r2SCAN meta-GGA gives orthorhombic lead(IV) oxide (PbO2) [Pnma] a depth of absorption at 30.4 nm by TDDFT of 12.9 nm, a depth of absorption at 58.4 nm by TDDFT of 10.0 nm, a reflectance at 30.4 nm by TDDFT of 0.88 % and a reflectance at 58.4 nm by TDDFT of 7.3 %. r2SCAN meta-GGA gives orthorhombic Re6RuOs [Pmm2] a depth of absorption at 30.4 nm by TDDFT of 33.0 nm, a depth of absorption at 58.4 nm by TDDFT of 3.9 nm, a reflectance at 30.4 nm by TDDFT of 0.39 % and a reflectance at 58.4 nm by TDDFT of 47.7 %. r2SCAN meta-GGA predicts that NaCl-type thorium monophosphide has a depth of absorption at 30.4 nm by TDDFT of 20.8 nm, a depth of absorption at 58.4 nm by TDDFT of 17.2 nm, a reflectance at 30.4 nm by TDDFT of 1.65 % and a reflectance at 58.4 nm by TDDFT of 3.3 %. r2SCAN meta-GGA predicts that Mo6ReIr [Pm-3] has a depth of absorption at 30.4 nm by TDDFT of 7.0 nm, a depth of absorption at 58.4 nm by TDDFT of 4.6 nm, a reflectance at 30.4 nm by TDDFT of 2.88 % and a reflectance at 58.4 nm by TDDFT of 40.0 %.